formula & space group & system & theory & remark & result \\
\hline
aqueous cleavage of the Si-N bond of SiCl(OH)2-NHSiH3 (a cluster model of nitride with leftover Cl) by OH⁻ with N(CH3)4⁺ & - & 3 more waters included explicitly, 1 mol dm⁻³ etchant with its components already associated, proceeds associatively & PBE0-D3(BJ)/SMD//B3LYP-D4 & this method missed its lab check; the change with temperature is unreliable; ωB97M-V's Si-N barriers are far below those from measured etch rates & per-bond log10 TST rate (rate in s⁻¹) for 1 M preassociated etchant at T = 80 °C 2.2 \\
hexagonal lanthanum oxide & P-3m1 & lanthanum-site titanium, charge 0, spin 1/2, about Cs symmetry, nucleus: Ti with 4 O at 1.91 to 2.03 Å, part of the defect and with the most spin & r2SCAN on HSE06 geometries & transition-metal guests' couplings missed their lab check; the orbital term is left out, and may be large; in a test radical the isotropic part was over 25% off the all-electron value & ⁴⁷Ti anisotropic hyperfine coupling b (A∥ = a + 2b) 15.2 MHz \\
SiO2 on pseudomorphic Si0.75Ge0.25(110) with the in-plane lattice constant of Si & - & Si dangling bond (backed by three Si, a centre of the Pb family) near the interface, 0.7 Å into the Si0.75Ge0.25 from interface 2, total charge 0, reaction: Si-H + H2O → Si-OH + H2 & r2SCAN+rVV10 + transition-state theory with a kT/h prefactor & one path at one site in one model; the bonds that change differ from those named; the products have a lower arrangement; not checked against measurements & zero-point-corrected log10 of the reverse reaction rate in s⁻¹ at 125 °C 0.8; zero-point-corrected log10 of the reverse reaction rate in s⁻¹ at 400 °C 6.0 \\
perovskite BaZrO3 with 2 Sc for Zr and 1 O vacancy in 8 formula units & - & lowest arrangement found, stress-free, space group P4/mmm, pseudocubic axes a ≤ b ≤ c, single domain at 0 K and fixed strain & r2SCAN+rVV10 with PBEsol's Born charges and ε∞ & not checked against measurements; functionals disagree on whether it's polar; its symmetry isn't settled & differential permittivity along c averaged over fields from −1 to +1 MV/cm 42.8; induced polarization along c at 1 MV/cm 3.70 μC cm⁻²; ESD at 1 MV/cm along c 1.84 J/cm³ \\
non-crystalline HfO2 layer over a non-crystalline InGaZnO4 underlayer & - & In atom (bonded to 5 O at 2.06 to 2.44 Å and 1 F at 2.11 Å; bonded to the added F; 1.6 Å into the amorphous InGaZnO4 from the interface) at an O vacancy with added F (charge +1; 0.9 Å into the amorphous InGaZnO4 from the interface) in a stack & r2SCAN ΔSCF on HSE06 geometries & atoms' shifts narrowly missed their lab check; one small model of the interface; includes a wider rearrangement of the stack & change in the same atom's In 3d binding energy on introducing the defect 0.22 eV \\
N in place of O near the interface of amorphous SiO2 atop amorphous InGaZnO4 in model 2 & - & at a depth of 1.5 Å in amorphous InGaZnO4 from interface 1 & HISS & one site in one model; the defect moves or rebonds away from this site; an unsure charge correction; the same calculation in HSE06 missed its lab check & thermodynamic transition level ε(+4/0) relative to the valence band maximum of amorphous InGaZnO4 2.40 eV \\
cleavage of the Si–C bond in SiF3-CH2Si(OH)3 (model cluster for SiC or SiCO) by aqueous F⁻ & - & extra explicit waters: 3, etchant: 1 M, mechanism: associative & LC-ωPBE-D3(BJ)/SMD//B3LYP-D4 & this method missed its lab check & effective activation Gibbs energy at 25 °C (maximum rise above the lowest preceding minimum, reactants and off-path minima included) 118.9 kJ mol⁻¹; log10 of the Eyring rate constant per bond (s⁻¹) at 25 °C and 1 M etchant -8.0 \\
rhombohedral perovskite lanthanum aluminate & - & defect pair of aluminum-site magnesium and oxygen-site fluorine, net charge 0 e & r²SCAN & - & ⟨q_Bader⟩ over 4 O atoms at 2.2 Å from the defect centre -1.52 e; net atomic charge from Bader analysis for one La atom 2.8 Å from the center of the defect 2.16 e; ⟨q_Bader⟩ over 2 La atoms at 2.9 Å from the defect centre 2.15 e; net atomic charge from Bader analysis for one Al atom 2.9 Å from the center of the defect 2.52 e; net atomic charge from Bader analysis for one O atom 3.0 Å from the center of the defect -1.52 e; net atomic charge from Bader analysis for one La atom 3.0 Å from the center of the defect 2.15 e \\
the first transition state in the aqueous cleavage of the Cd-S bond of Cd(OH)(H2O)2-SH (a cluster model of CdS) by HBr & - & 3 further explicit waters, etchant at 1 mol/L, its parts already together, a path on which the metal first binds the new group; at this point: Cd-Br forms & B3LYP-D4/C-PCM & - & Cd–S(leaving group) distance 2.491 angstrom; imaginary-mode frequency νi (magnitude) 50 cm^-1; interatomic distance r(Cd-Br) for the developing bond 3.225 angstrom; bond angle between the attacking and departing groups 178 degrees \\
amorphous In-Ga-Zn oxide (In:Ga:Zn = 2:1:1) & - & In atom (with a share of the trapped electrons; neighbours O at 2.13, 2.15 and 2.16 Å; nearest metal Ga at 2.64 Å; 1.73 Å from the defect) at an O vacancy with one H 2.3 Å away (charge -1; as H on metal; the missing O was bonded to 1 In and 2 Ga; the metals nearest to the vacant site are Ga at 1.7 Å, In at 1.7 Å, Ga at 2.2 Å, Zn at 3.2 Å and In at 3.2 Å) & r²SCAN & not checked against measurements; a learned potential made the glass; it may ionize in a larger cell; metals trap two of the electrons, and in HSE06 such forms are almost never as stable as charge +1; without the cell's charged background, about 0.2 eV higher per unit of positive charge; with the core hole its sign may differ & initial-state indium 1s core-electron binding energy minus its mean value in the film without defects 0.17 eV; ΔEB(In 1s, initial state) with respect to the same site in the defect-free cell 0.12 eV \\
β-Si3N4(0001) functionalized with NH2 at 6.0/nm² and NH at 6.0/nm² & - & loss peak (mostly the antisymmetric N-C stretch of CH3 bonded to N) in the infrared difference spectrum (after less before, reacting groups only, field normal to the surface, 20 cm-1 line width) of the step N-Hf(NH2)(NMe2)2* + NH3 → N-Hf(NH2)2(NMe2)* + HNMe2 (earlier: Hf(NMe2)4 binds at N-H and loses NMe2 as HNMe2, then NH3 replaces the grafted group's NMe2 with NH2, releasing HNMe2), 1.5 nm² per periodic cell & r2SCAN+rVV10 & not checked against measurements; the product may have lower forms & integrated IR intensity of a single line as high as the loss peak, per cell 9.2 km/mol \\
bare Rh(111) substrate & - & ordered monolayer of the amine C18H39N (R-NH2 → RNH2*, R = octadecyl), molecular coverage 5.36 nm⁻², 1 per periodic cell & BEEF-vdW on rev-vdW-DF2 geometries & not checked against measurements & reaction energy per molecule relative to the uncoated surface and gas-phase molecules (negative = favorable) -1.86 eV; Φ_bare 5.37 eV \\
gallium zinc oxide (amorphous, 1 Ga per 1 Zn) & - & Ga atom (with a share of the trapped electrons; neighbours O at 1.90, 1.91 and 2.09 Å; nearest metal Zn at 2.52 Å; 1.62 Å from the defect) at an O vacancy (charge 0; the missing O was bonded to 2 Ga and 1 Zn; nearest metals Zn at 1.5 Å, Ga at 1.6 Å, Ga at 2.5 Å, Zn at 3.0 Å and Ga at 3.3 Å) & LAK on r2SCAN geometries & such values missed their lab check; a learned potential made the glass; the sign means little, as η is near 1 & ⁷¹Ga quadrupolar coupling constant C_Q -33.0 MHz; EFG asymmetry parameter η 0.98 \\
Hf(NMe2)4 adsorbed on bare tetragonal SrTiO3(001), TiO2-ended & - & molecular adsorbate, areal density 0.83 nm⁻² & HSE06-D3//r2SCAN+rVV10 & not checked against measurements; partly dissociated, with a bond stretched by over 18%; the real surface's reconstruction is left out; at best metastable, as a reacted form is lower in r2SCAN+rVV10; a bond of the surface opens & binding energy to the surface (negative if bound) -4.85 eV \\
adsorbate-free Cu(111) & - & surface Cu atom (bonded to 9 Cu, and to Ge of the adsorbate; level with the adsorbate-free surface's top heavy atom) beside intact adsorbed Ge(OMe)4, θ = 1.14 nm⁻² & RPBE ΔSCF on r2SCAN+rVV10 geometries & its lab check passed, but had no case like this; at best metastable, as a reacted form is lower & BE(Cu 2p3/2) relative to the Fermi edge with single-line experimental calibration 932.91 eV; Cu 2p3/2 BE shift from the substrate signal 0.10 eV \\
bare GaN(10-10) & - & ordered monolayer of the carboxylic acid C19H38O2 (R-COOH → RCOO* + H*, R = octadecyl, H* on a surface anion) & BEEF-vdW on rev-vdW-DF2 geometries & not checked against measurements; a small difference, which magnifies errors & ΔE_rxn per additional molecule for a coverage change from 2.43 to 3.04 nm⁻² (exothermic if negative) -4.6 eV; ΔE_rxn per additional molecule for a coverage change from 3.04 to 4.06 nm⁻² (exothermic if negative) -3.3 eV \\
near-interface V_O–N defect in the a-Al2O3/β-Ga2O3(-201) stack & - & at a depth of 1.1 Å in amorphous Al2O3 from interface 1 & HISS & one site in one model; not checked against measurements & N binding energy at fixed charge state q = +1 (free-atom reference, positive = bound) 5.01 eV; N binding energy at fixed charge state q = 0 (free-atom reference, positive = bound) 6.71 eV; binding energy (positive if bound) relative to a free N atom (Fermi level at the CBM of β-Ga2O3) 8.22 eV \\
sphalerite (zinc sulfide) & - & defect pair of an interstitial hydrogen atom and a sulfur monovacancy, charge +1, C2v symmetry, local vibrational mode: the 3rd highest of 3, a bend or wag of H across its bonds to Zn and Zn & r²SCAN & - & Δω_harm (H→D at the defect) -177.4 cm^-1; harmonic frequency ratio r = ω(H)/ω(D) for deuterium substitution of the defect's hydrogen 1.395 \\
wurtzite-type ZnO with calcium substituted on 25% of the cation sites & - & film orientation (0001), -2% biaxial strain, Zn36Ca12O48 simulation cell, one quasi-random structure & r2SCAN+rVV10 & this method missed its lab check & high-frequency dielectric constant perpendicular to the c axis 3.91; ion-clamped dielectric constant parallel to c 3.99 \\
gallium zinc oxide (amorphous, 2 Ga per 1 Zn) & - & Ga atom (neighbours O at 1.86, 1.90 and 1.90 Å; H at 1.55 Å; nearest metal Ga at 2.77 Å; 1.55 Å from the defect) at interstitial H (charge -1; as H on metal; nearest metals Ga at 1.5 Å, Zn at 2.4 Å, Ga at 2.5 Å, Ga at 2.9 Å and Ga at 3.3 Å) & r²SCAN & not checked against measurements; a learned potential made the glass; usually not the lowest form at this charge; without the cell's charged background, about 0.2 eV higher per unit of positive charge; with the core hole its sign may differ & initial-state gallium 1s core-electron binding energy minus its mean value in the film without defects 0.12 eV; ΔEB(Ga 1s, initial state) with respect to the same site in the defect-free cell 0.22 eV \\
t-hafnium oxide & - & interstitial gold atom & HSE06 & the guest may have taken a host atom's site; this charge state isn't settled & nearest-neighbour Au–O distance, charge state -2 2.44 angstrom \\
SiO2 (amorphous, surface OH: 4.1 nm⁻²) & - & band of the symmetric C-H stretch of CH3 bonded to C (one mode per cell) at the reacting site before the step O-H* + O-Ru(EtCp)* → (O)2Ru* + EtCpH (earlier: Ru(EtCp)(dmpd) binds at O-H and loses dmpd as Hdmpd; dmpd = 2,4-dimethylpentadienyl), 1.5 nm² per periodic cell & GGA-PBEsol & such values missed their lab check in r2SCAN+rVV10; one small patch, and a learned potential made the glass & harmonic frequency 2951 cm^-1 \\
gaseous c-C6H12 & - & name: cyclohexane & G0W0@ωB97X-D3(BJ)//ωB97X-D3(BJ) & not checked against measurements & vertical ionization energy from occupied level 10 (counted from the HOMO, degenerate levels as one) 23.6 eV; vertical ionization energy from occupied level 11 (counted from the HOMO, degenerate levels as one) 26.0 eV \\
reactant complex of the gas-phase ligand exchange TaI5 + Al(N(CH3)2)3 → Ta(N(CH3)2)I4 + Al(N(CH3)2)2I & - & spin-zero state & ωB97X-D3(BJ) & - & r_Al–I (bond formed during the reaction) 3.22 angstrom; Mayer bond order of the new Al–I bond made by the reaction 0.16 \\
the aqueous cleavage of the Si-H bond of SiH2(SiH3)-H (a cluster model of silicon) by F⁻ with NH4⁺ & - & 3 further explicit waters, etchant at 1 mol/L, its parts already together, associative path & ωB97M-V/SMD//B3LYP-D4 & this method missed its lab check & free energy of the pre-reaction complex with respect to the isolated reactants at 25 °C 30.4 kJ mol⁻¹; ΔG_TS1 relative to the sum of the isolated reactants (Si–F bond making, T = 25 °C) 63.1 kJ mol⁻¹; free energy of the adduct intermediate relative to the isolated reactants at 25 °C 60.1 kJ mol⁻¹; relative Gibbs energy of TS2 (Si-H cleavage and H transfer, 25 °C, separated reactants = 0) 92.1 kJ mol⁻¹; G_rel of the product complex (25 °C, reference: infinitely separated reactants) -19.6 kJ mol⁻¹ \\
amorphous In-Zn oxide (In:Zn = 2:1) & - & O atom (bonded to 2 In and 2 Zn; 2.87 Å from the defect) at an O vacancy holding one H (charge -1; as H on metal; the missing O was bonded to 3 In; nearest metals In at 1.9 Å, In at 2.0 Å, In at 2.7 Å, Zn at 3.0 Å and Zn at 3.1 Å) & r²SCAN & not checked against measurements; a learned potential made the glass; it may ionize in a larger cell; metals trap two of the electrons, and in HSE06 such forms are almost never as stable as charge +1; without the cell's charged background, about 0.2 eV higher per unit of positive charge; with the core hole its sign may differ & initial-state oxygen 1s core-electron binding energy minus its mean value in the film without defects 0.33 eV; ΔEB(O 1s, initial state) with respect to the same site in the defect-free cell 0.19 eV \\
gaseous SiCl3(StBu) & - & name: (tert-butanethiolato)trichlorosilane & G0W0@ωB97X-D3(BJ)//ωB97X-D3(BJ) & - & vertical ionization energy from occupied level 1 (counted from the HOMO, degenerate levels as one) 9.7 eV; vertical ionization energy from occupied level 2 (counted from the HOMO, degenerate levels as one) 11.1 eV; vertical ionization energy from occupied level 3 (counted from the HOMO, degenerate levels as one) 11.6 eV; vertical ionization energy from occupied level 4 (counted from the HOMO, degenerate levels as one) 11.7 eV; vertical ionization energy from occupied level 5 (counted from the HOMO, degenerate levels as one) 12.1 eV; vertical ionization energy from occupied level 6 (counted from the HOMO, degenerate levels as one) 12.6 eV \\
SiH3Cl* → SiH3* + Cl* elementary reaction on Si-terminated Mo3Si ((110) facet) with an Cl precoverage of 8.9 per nm² & - & slab cell with a surface area of 1.35 nm² & harmonic transition-state theory on optB88-vdW//rev-vdW-DF2 & the same calculation in rev-vdW-DF2 missed its lab check on clean surfaces' barriers; the layer rearranges into a higher form than its reference, and a lower one may exist; the saddle has no imaginary mode on a rigid slab; DFT didn't follow the whole path & log10 kb (s⁻¹ per site, unit coverages) at 300 °C 3.8 \\
10-cation-layer free-standing slab of F-43m zinc blende ZnO bounded by (110) faces & - & 2×2 slab with HF adsorbed on both sides, 3 per 58 Å² on each, indexed to a 4.5 × 4.5 × 4.5 Å cell & PBEsol on r2SCAN+rVV10 geometries & not checked against measurements & surface energy per unit area (mean of both faces, relative to the crystal and free HF at 0 K) -0.22 J m⁻²; formation energy from bulk wurtzite (P63mc) and free HF molecules at 0 K -27.0 meV per cation; E_parent − E_wurtzite, wurtzite being P63mc 13.9 meV per cation; average adsorption energy E_ads per HF molecule, referenced to the clean slab (negative if favourable) -1.532 eV \\
pristine MgO(100) surface & - & ligand transfer O* + POCl3 → O-POCl2* + Cl*, which hands Cl to a top Mg atom (originally bonded to 5 O), 1.41 nm² slab cell & r2SCAN+rVV10 & - & d(Cl–Mg) of the new bond in the product 2.39 angstrom; d(P–O) of the new bond in the product 1.55 angstrom \\
the gas-phase reaction [ZnH(OMe)]2 → 2 ZnH(OMe) & - & - & ωB97M-V//PBE0-D3(BJ) & not checked against measurements & reaction free energy at 500 K and 1 bar 82 kJ mol⁻¹; reaction free energy at 700 K and 1 bar 48 kJ mol⁻¹ \\
a-In–Ga–Zn–O with cation ratio In:Ga:Zn = 5:1:6 & - & O atom (bonded to 2 In and 2 Zn; 3.93 Å from the defect) at interstitial H (charge +1; as a hydroxyl; nearest metals Zn at 2.5 Å, Zn at 2.5 Å, Zn at 2.5 Å, Zn at 2.6 Å and Zn at 2.8 Å) & r²SCAN & such values missed their lab check; a learned potential made the glass; includes a lasting rearrangement of the glass & ¹⁷O quadrupole coupling constant (C_Q) 4.13 MHz; EFG asymmetry parameter η 0.33 \\